DFT results

Task: estimate the r2SCAN meta-GGA result for Y2MnCo3 in R-3m.
Answer: cell volume per atom 16 Å³ per atom

Task: estimate the r2SCAN meta-GGA result for AgCuB2Se4 in P2221, No. 17.
Answer: crystallographic density Dx 5.84 g/cc, energy relative to competing phases 78 meV/atom and cohesive energy per atom 3.78 eV/atom

Task: estimate the r²SCAN+rVV10 result for Mg3WO2(OH)2S2 in P3m1.
Answer: magnetization M 0.0 μB per atom

Task: estimate the r²SCAN+rVV10 result for the BaAgP (10-11) surface in P63/mmc, No. 194.
Answer: surface energy γ 0.9 J/m2

Q: What does r2SCAN meta-GGA give for Ni3Be2Zn in P4/mmm?
A: The electrical resistivity due to phonon scattering at room temperature in the direction of highest conductivity (r²SCAN plus any spin-orbit coupling correction) is 5.37 μΩ cm.

Q: What does r2SCAN meta-GGA give for the Ti2V2AlC3 MAX phase (10-10) surface?
A: The WF is 4.3 eV.

Q: What does r2SCAN meta-GGA give for Gd2CdO4 in Fd-3m, No. 227?
A: The B0 is 120 GPa.

Q: What does r2SCAN meta-GGA give for Fe2Co3NiAlSi in R3m?
A: The crystallographic density Dx is 7.37 g/cc, the energy relative to competing phases is 45 meV/atom, the cohesive energy per atom is 4.94 eV/atom and the total DOS at the Fermi energy is 0.69 per eV per atom.

Q: What does r²SCAN+U give for Na2PbNiO4 in C2/c, No. 15 (remark: the magnetic order is undecided)?
A: The magnetization M is 0.1 μB per atom.

Task: estimate the TASK result for CuSc2InS4 in R3m.
Answer: computed band-gap energy 1.4 eV

Q: What does r2SCAN meta-GGA give for the Co5Ir (11-20) surface in P-62m, No. 189?
A: The surface energy γ is 2.3 J/m2.

Q: What does time-dependent r²SCAN give for rutile OsO2?
A: The main EELS peak energy (TDDFT) is 31.2 eV.